Calculated properties

Task: estimate the r²SCAN+rVV10 result for the band of the antisymmetric C-H stretch of CH3 bonded to N (mixed with the symmetric C-H stretch of CH3 bonded to C; 2 modes per cell) at the reacting site before the step O-Hf(NEtMe)(OH)2* + H2O → O-Hf(OH)3* + HNEtMe (earlier: Hf(NEtMe)4 binds at O-H and loses NEtMe as HNEtMe, then H2O replaces the grafted group's NEtMe with OH, releasing HNEtMe (twice)) on α-cristobalite SiO₂(101) with a single-silanol density of 4.9 nm⁻² (lateral cell size 1.6 nm²).
Answer: bond length averaged over the stretching bonds 1.098 Å, Cartesian spring constant between the bonded atoms along the internuclear axis 28.4 eV/Å² and relative contribution of the named vibration to the band 78 %

Q: What does PBEsol ΔSCF on r²SCAN geometries give for Si on Y's site next to a vacancy of Y in cubic Y2O3 (Ia-3) (charge -2, on the Y site with 6 O at 2.25 to 2.33 Å, atom: O with 1 Si at 1.64 Å and 2 Y at 2.43 to 2.46 Å, 1.6 Å from the defect) (remark: such values missed their lab check)?
A: The binding-energy shift of the O 1s photoemission peak from its position in the defect-free material is -0.07 eV.

Q: What does DD-RSH-CAM give for a Sn-on-Mg substitution in ordered Mg₀.₇₅Cd₀.₂₅Te (P4̄3m, #215) (ordered phase of the alloy)?
A: The r_min(Sn–Te), charge state q = +2 is 2.76 Å, the off-center displacement of Sn (charge state +2) is 0.01 Å, the r_min(Sn–Te), charge state q = 0 is 3.06 Å, the off-center displacement of Sn (charge state 0) is 0.04 Å, the r_min(Sn–Te), charge state q = -1 is 3.02 Å and the off-center displacement of Sn (charge state -1) is 1.14 Å.

Task: estimate the r²SCAN molecular dynamics result for the recoil ejection of HfCl from the surface of amorphous HfO2 with 6.7 OH per nm², then modified (OH replaced by Cl: 1.7 per nm²) (kick along the outward normal to the group HfCl as a whole with ligands that it shared with its neighbours, which has 6 Hf-O and 1 Cl-Hf bonds to the surface and whose Hf lies 3.57 Å below the highest atom, 1.19 nm² cell at 0 K, one trajectory after a recoil of 13.71 eV, the departing fragment being the kicked atoms with any ligands that hung on them, less any that have broken away) (remark: may be off, as the trajectory didn't conserve energy well; a learned potential made the glass).
Answer: drag-back force on the escaping fragment at 14.8 fs 7.38 eV/Å, drag-back force on the escaping fragment at 32.8 fs 6.86 eV/Å, drag-back force on the escaping fragment at 53.8 fs 4.43 eV/Å, drag-back force on the escaping fragment at 80.8 fs 1.54 eV/Å, drag-back force on the escaping fragment at 112.3 fs 1.57 eV/Å and drag-back force on the escaping fragment at 148.3 fs 1.85 eV/Å

Task: estimate the DFT-r2SCAN result for the Mg PKA in magnesia (MgO) (Fm3̄m, #225) (one 74 eV recoil event along [-1 -0.88 -0.23] in a 184-atom cell at 0 K, 6-fold coordinated by O, launched 42° from the vector to a bonded neighbour, initial line of flight passing 0.6 Å from the Mg atom 2.9 Å ahead) (remark: not checked against measurements).
Answer: maximum potential energy along the trajectory relative to the perfect crystal 47.94 eV

Q: What does HSE06 ΔSCF on r²SCAN geometries give for a Ga atom (with a share of the trapped electrons; neighbours O at 1.90, 1.91 and 1.92 Å; nearest metal In at 2.68 Å; 2.62 Å from the defect) at an O vacancy holding one H (charge -1; as H on metal; the missing O was bonded to 3 Ga; nearest metals Ga at 2.0 Å, Ga at 2.0 Å, Ga at 2.6 Å, In at 3.2 Å and Ga at 3.3 Å) in amorphous In-Ga-O with In:Ga = 1:2 (remark: not checked against measurements; a learned potential made the glass; metals trap two of the electrons, and in HSE06 such forms are almost never as stable as charge +1; without the cell's charged background, about 0.2 eV higher per unit of positive charge)?
A: The gallium 2p core-level binding energy minus its mean value in the film without defects is -0.82 eV.

Q: What does RPBE//rev-vdW-DF2 give for the reaction CH3CH(CH3)OH* → CH3CH(CH3)O* + H* on Mo(110) precovered with 5.3 Br per nm² (1.12 nm² cell)?
A: The change in apparent activation energy relative to the clean surface, both measured from the gas phase is 0.57 eV.

Q: What does r²SCAN-D4//ωB97X-D3(BJ) give for the gas-phase protolysis Sn(CH3)4 + HCOOH → Sn(HCOO)(CH3)3 + CH4 (remark: the same calculation in ωB97M-V missed its lab check on activation energies)?
A: The enthalpy of the singlet transition state relative to the separated reactants at 298 K is 76.3 kJ/mol.

Q: What does r²SCAN+rVV10 give for wurtzite ZnO with Na on 8.33% of the cation sites and In on 8.33% of the cation sites (stress-free, one quasi-random Zn40Na4In4O48 cell, lowest unconstrained path found for polarization reversal in 48 formula units) (remark: not checked against measurements)?
A: The transition-state energy for polarization switching, relative to the initial polar state is 55.4 meV per formula unit.

Q: What does HSE06 on r²SCAN geometries give for an O atom (bonded to 1 In and 3 Zn; 3.28 Å from the defect) at an O vacancy (charge +2; the missing O was bonded to 2 In and 2 Zn; nearest metals In at 2.1 Å, Zn at 2.2 Å, In at 2.6 Å, Zn at 2.8 Å and In at 3.4 Å) in non-crystalline In–Ga–Zn oxide with [In]:[Ga]:[Zn] = 5:1:3 (remark: such values missed their lab check; a learned potential made the glass)?
A: The C_Q (e²qQ/h) of ¹⁷O is 2.45 MHz.

Q: What does PBEsol ΔSCF on r²SCAN+rVV10 geometries give for an Al atom (bonded to 3 C, and to O of the surface) of intact adsorbed AlEt3 on OH/NH-terminated β-Si₃N₄(0001) with 6.0 OH nm⁻² and 6.0 NH nm⁻² (coverage 0.67 × 10¹⁴ cm⁻²) (remark: not checked against measurements; the surface is metastable, as it has a lower form)?
A: The Al 2p3/2 core-level shift relative to Al bonded to 3 C in gas-phase AlEt3 is -1.44 eV.

Q: What does RPBE//rev-vdW-DF2 give for the surface reaction cyclo[CH₂CH₂CH₂CH₂CH₂](ads) → cyclo[CH₂CH₂CH₂CH₂CH](ads) + H(ads) on ScSi(010) with Sc/Si termination (cell with c < a < b) (remark: not checked against measurements)?
A: The ΔE_rxn (species adsorbed separately) is 0.17 eV.

Q: What does PBE0-D3(BJ)/SMD//B3LYP-D4 give for the aqueous cleavage of the Mo-O bond of MoO2(OH)-OMoO2OH (a cluster model of MoO3) by F⁻ (2 further explicit waters, etchant at 1 mol/L, a path on which the metal first binds the new group) (remark: this method missed its lab check; the metal has fewer neighbors than in many solids, so may react far more easily than its film; the metal may hold too few waters; ωB97M-V's barriers on metals are below measured ones; forms with a further bridge, which can be much lower, were left out)?
A: The ΔG‡ at 25 °C (maximum rise in G from the reactants or any prior minimum) is 27.8 kJ/mol and the log10 of the Eyring rate constant per bond (s⁻¹) at 25 °C and 1 M etchant is 7.9.

Q: What does harmonic transition-state theory on r²SCAN+rVV10//rev-vdW-DF2 give for surface Si₃H₈ splitting into SiH₃SiH₂ and SiH₃, all adsorbed, on Ni/Si-terminated NiSi(111) precovered with 2.6 PF₃ per nm² (simulation cell of 1.16 nm² in the surface plane) (remark: the same calculation in rev-vdW-DF2 missed its lab check on clean surfaces' barriers; the layer rearranges into a higher form than its reference, and a lower one may exist; a lower path, on which other bonds change too, may exist)?
A: The lg(k_rev/s⁻¹) at 300 °C, site-normalised, unit coverages is -9.4 and the log10 of the unblocked reaction probability per gas-surface encounter at 300 °C (no blocking by the layer) is -9.5.

Task: estimate the HSE06+D3(BJ) result for S substituting for O near the interface of amorphous SiO₂ on single-layer MoS₂ (2.5 Å into the amorphous SiO2 from interface 2, at a site bonded to 2 Si, Fermi level at the VBM of monolayer MoS2, against orthorhombic S8 and O2 molecules) (remark: one site in one model; not checked against measurements).
Answer: formation energy, charge state 0 3.03 eV

Task: estimate the rev-vdW-DF2 result for the reaction SiHCl3* → SiCl3* + H* on Si-terminated NbSi2(10-12) precovered with 7.8 CH3 per nm² (1.53 nm² cell) (remark: the surface itself rearranges; the layer rearranges into a higher form than its reference, and a lower one may exist; may include a further rebuilding of the surface; the saddle is mainly another motion than the bond's breaking).
Answer: Si-H bond length in the transition state (breaking bond) 1.54 Å, ν‡ (magnitude of the imaginary frequency, fixed slab) 44 1/cm, net Bader charge of the adsorbate at the transition state -0.14 e and ZPE correction to Ea,fwd -0.05 eV

Q: What does DFT-r2SCAN give for an O atom (bonded to 3 In and 1 Ga; 3.12 Å from the defect) at an O vacancy holding one H (charge +1; as H on metal; the missing O was bonded to 3 In; nearest metals In at 2.1 Å, In at 2.3 Å, In at 2.5 Å, In at 3.1 Å and In at 3.2 Å) in non-crystalline In–Ga–Zn oxide with [In]:[Ga]:[Zn] = 4:1:1 (remark: not checked against measurements; a learned potential made the glass; without the cell's charged background, about 0.2 eV higher per unit of positive charge; with the core hole its sign may differ)?
A: The O 1s BE shift (initial state only) vs. mean O BE of the defect-free film is -0.17 eV and the initial-state O 1s core-level shift (CLS) from the same atom's binding energy in the pristine structure is 0.17 eV.

Task: estimate the DFT-r2SCAN result for an O atom (bonded to 2 Ga and 1 Zn; 3.30 Å from the defect) at interstitial H (charge +1; as a hydroxyl; nearest metals Zn at 2.4 Å, Ga at 2.5 Å, Zn at 2.6 Å, Ga at 2.6 Å and Zn at 2.8 Å) in amorphous Ga-Zn-O with Ga:Zn = 1:5 (remark: such values missed their lab check; a learned potential made the glass).
Answer: C_Q (e²qQ/h) of ¹⁷O 5.53 MHz and EFG asymmetry parameter η 0.81

Task: estimate the r²SCAN on r²SCAN+rVV10 geometries result for a Cl atom (in C3H7Cl2Si; bonded to Si, and to Cu of the surface) of reacted Si(nPr)Cl3 (split into C3H7Cl2Si (on Cu and O) and Cl (on Cu)) on bare, unpassivated (111) Cu₂O (coverage 0.81 × 10¹⁴ cm⁻²) (remark: another termination may be more stable; the surface is metastable, as it has a lower form; includes a rearrangement of the slab; other products may be lower).
Answer: Cl Bader charge (ground state) -0.70 e, Bader atomic charge q(Cl) in the core-hole final state, hole charge counted -0.05 e and increase in the adsorbate's Bader electron population with the core hole (an overestimate of the charge transfer) 0.26

Q: What does r²SCAN with half a core hole give for an O atom (neighbours Ga at 1.89 Å (which has 4 O), Ga at 1.90 Å (5 O), In at 2.33 Å (6 O), In at 2.48 Å (6 O)) in non-crystalline In–Ga–Zn oxide with [In]:[Ga]:[Zn] = 2:1:2 (defect-free, melt-quenched sample 7, broadened by 1 eV, energy scale aligned to the experimental peak of ZnO) (remark: not checked against measurements; a learned potential made the glass)?
A: The O K-edge σ_abs at peak 1 of 2 is 1.33 Mb and the maximum cross-section σ_max of O K-edge absorption peak 2 of 2 is 1.13 Mb.

Q: What does PBEsol on HSE06 geometries give for Si on Al's site next to Zr on Al's site in alpha-Al2O3 (R-3c) (charge -1, spin 1/2, about C1 symmetry, nucleus: O with 4 Al at 1.88 to 1.97 Å, 3.42 Å from the atom with the most spin) (remark: this charge is never the stable one)?
A: The isotropic ¹⁷O hyperfine constant A_iso is -35.8 MHz, the anisotropic part b of the ¹⁷O hyperfine interaction (A∥ = a_iso + 2b) is -1.42 MHz, the nuclear quadrupole coupling constant of ¹⁷O is 2.15 MHz and the atomic spin population (Voronoi partitioning) is 0.026 electrons.

Q: What does ωB97M-V//r²SCAN+rVV10 give for the reaction Zr* + F* + SiI4(g) → ZrI* + SiFI3(g) at the added Zr atom (originally bonded to 6 F) on β-ZrF4(100) with one added ZrF4 unit (1.54 nm² cell) (remark: not checked against measurements)?
A: The reaction energy ΔE for taking up the ligand is -0.17 eV.

Q: What does r²SCAN+rVV10 give for a bilayer of H-WSTe (S-W-Te from the bottom) sliding from AbA BcB to AbA CaC stacking (sites lettered from the bottom, anions in capitals) (remark: not checked against measurements)?
A: The magnitude of the electrostatic potential step across a lone H-WSTe layer on this lattice is 1.459 V.

Q: What does r²SCAN on r²SCAN+rVV10 geometries give for a Zr atom (bonded to 4 N) of intact adsorbed Zr(NMe2)4 on adsorbate-free W(110) (coverage 0.88 × 10¹⁴ cm⁻²) (remark: at best metastable, as a reacted form is lower)?
A: The Zr Bader charge (ground state) is 2.12 e, the Bader atomic charge q(Zr) in the core-hole final state, hole charge counted is 1.77 e and the increase in the adsorbate's Bader electron population with the core hole (an overestimate of the charge transfer) is 1.09.

Q: What does harmonic transition-state theory on RPBE//rev-vdW-DF2 give for the reaction SiH3Cl* → SiH3* + Cl* on Si-terminated CoSi2(111) precovered with 4.0 (Cp) per nm² (1.49 nm² cell) (remark: the layer has a lower arrangement that the search missed; a structure isn't fully relaxed; a lower path, on which other bonds change too, may exist; the barrier may be too low, as DFT didn't follow the whole path)?
A: The log10 of the unblocked reaction probability per gas-surface encounter at 300 °C (no blocking by the layer) is -21.8.

Q: What does optB86b-vdW on r²SCAN geometries give for Zr diffusion via vacancies in tantalum disilicide (TaSi₂) (P6₂22, #180) (Ta-substitutional, in a pair with V_Ta, rich limits at Δμi = 0 or zero vacancy formation energy, whichever is reached first, without other compounds) (remark: the same calculation in r2SCAN missed its lab check; an upper bound; diffusion in real samples may be far faster)?
A: The diffusion activation energy at the equilibrium vacancy concentration under Ta-rich conditions is 8.46 eV and the diffusion activation energy at the equilibrium vacancy concentration under Si-rich conditions is 7.10 eV.

Task: estimate the DD-RSH-CAM result for Sr on Cd's site in wurtzite CdSe (P63mc) (remark: a further charge may be stable).
Answer: only thermodynamically stable charge state 0.00 e

Task: estimate the PBEsol on HSE06 geometries result for a vanadium-on-Si substitution neighboring an As-on-Si substitution in 4H-silicon carbide (4H polytype, charge 0, spin 1, on the hexagonal site of Si and the quasi-cubic site of Si, about Cs symmetry, nucleus: Si with 4 C at 1.85 to 1.91 Å, 3.01 Å from the atom with the most spin).
Answer: atomic spin population (Voronoi partitioning) 0.013 electrons

Task: estimate the PBE0-D3(BJ) on r²SCAN+rVV10 geometries result for the reaction Si-H + NH3 → Si-NH2 + H2 of one molecule with one Si-H bond in hydrogenated amorphous silicon, with 10% H (modelled as H12Si108) (at the bond with the lowest transition state found) (remark: barely checked against measurements; a learned potential made the glass; probably about 0.2 eV too low, to judge by coupled cluster on molecules).
Answer: ETS − E(lowest state of the molecule beside the bond) 0.72 eV

Q: What does RPBE//rev-vdW-DF2 give for N₂O(ads) → NO(ads) + N(ads) on Ir(111) at a Cl precoverage of 7.8 nm⁻² (simulation cell of 1.03 nm² in the surface plane) (remark: the layer rearranges into a higher form than its reference, and a lower one may exist; the search may have missed a lower arrangement of the layer; an earlier saddle may be higher)?
A: The activation barrier for the back reaction starting from separately adsorbed products is 1.15 eV.

Task: estimate the DFT-HSE06 result for the O interstitial at SiO₂/polar Al₀.₂₅Ga₀.₇₅N interfaces (0.5 Å into the amorphous SiO2 from interface 2, the N face, (000-1), of Al0.25Ga0.75N against SiO2, bonded to 1 Ga + 1 Si at charge +2, bonded to 1 Ga + 1 Si at charge -2) (remark: one site in one model; its depth differs with its charge).
Answer: spin-only total magnetic moment of the supercell, charge state -2 0.00 μB, length of the shortest bond formed by the O atom, with Si, charge state -2 1.615 Å and net atomic charge on the O atom from IAO population analysis, charge state -2 -0.89 e

Q: What does DFT (LDA) give for Ca-Ti co-doped wurtzite AlN with 8.33% Ca and 8.33% Ti on the cation sites ((0001) film, biaxial strain ε = -2%, one Al₄₀Ca₄Ti₄N₄₈ quasirandom cell, lowest-lying unconstrained +P to −P path found, 48 f.u.) (remark: not checked against measurements)?
A: The transition-state energy for polarization switching, relative to the initial polar state is 89.9 meV per formula unit.